Computed values

| compound | space group | case | method | remark | result |
|---|---|---|---|---|---|
| the reaction WO2Cl2* → WO2Cl* + Cl* on Si-terminated tetragonal WSi2(112) precovered with 18.5 W per nm² | - | 1.24 nm² cell | harmonic transition-state theory on optB88-vdW//rev-vdW-DF2 | the same calculation in rev-vdW-DF2 missed its lab check on clean surfaces' barriers; the surface itself rearranges; the layer is metastable; may be too fast, as any rise to the separated fragments isn't counted | log10 of the reactive sticking coefficient at 300 °C 0.0 |
| SiH3(NMe2) adsorbed on TiN(111), with a full layer of F in the places of the next N | - | adsorbed as the whole molecule, 1.08 per square nanometre | r2SCAN+rVV10 | an idealized termination | surface deformation energy 0.01 eV; deformation energy of the adsorbate 0.01 eV; adsorbate-slab interaction energy, excluding deformation energies -0.46 eV; nonlocal dispersion component of E_ads -0.33 eV |
| ZnEt2 adsorbed on fluorinated hexagonal La2O3(0001), with 15.0 F per nm² | - | adsorbed as the whole molecule, 0.83 per square nanometre | r2SCAN+rVV10 | one of several forms of this termination; the surface is metastable, as it has a lower form | Bader charge on the adsorbate (net, positive for electron loss) 0.06 e; adsorption-induced vacuum level shift -0.27 eV |
| ZrC | Fm-3m, No. 225 | Os diffusion by exchange with a vacancy, on the Zr sublattice, in a pair with one Zr vacancy | DFT (r2SCAN) | not checked against measurements | binding energy of the solute–vacancy pair (positive values mean binding) 1.83 eV |